{"formula": "non-crystalline In–Ga–Zn oxide with [In]:[Ga]:[Zn] = 1:1:2", "case": "Zn atom (bonded to 4 O at 1.94 to 2.02 Å) (the lower in coupling of 2 such), defect-free, quenched sample 1", "xc": "HSE06 on r²SCAN geometries", "remark": "such values missed their lab check; a learned potential made the glass", "QCC C_Q for Zn-67 [MHz]": -11.2}
{"formula": "elementary step cyclo[CH2CH2CH2CH2CH2]* → cyclo[CH2CH2CH2CH2CH]* + H* on the Ir(111) surface", "xc": "harmonic transition-state theory on optB88-vdW//rev-vdW-DF2", "remark": "the same calculation in rev-vdW-DF2 missed its lab check on barriers", "log10 of the forward rate constant in s⁻¹ at 200 °C": 6.3, "log10 of the forward rate constant in s⁻¹ at 300 °C": 7.5, "log10 of the forward rate constant in s⁻¹ at 400 °C": 8.4, "common logarithm of the rate constant of the back reaction in s⁻¹ per site, at 300 °C and unit coverages": 7.0, "log₁₀ of the surface reaction probability per collision from the gas phase at 300 °C": -2.6}
{"formula": "gaseous ZrI2", "xc": "ωB97M-V//PBE0-D3(BJ)", "remark": "a ground state's spin is unsure", "ΔE(BS singlet − triplet) [kJ/mol]": 8.4}
{"formula": "amorphous In-Ga-Zn oxide (In:Ga:Zn = 2:1:1)", "case": "O atom (bonded to 1 In, 1 Ga and 1 Zn; 2.76 Å from the defect) at interstitial H (charge -1; as H on metal; nearest metals Ga at 1.8 Å, In at 2.0 Å, Zn at 2.5 Å, In at 3.1 Å and Ga at 3.2 Å)", "xc": "r²SCAN", "remark": "such values missed their lab check; a learned potential made the glass; usually not the lowest form at this charge", "¹⁷O C_Q [MHz]": 4.12, "electric field gradient asymmetry parameter": 0.76}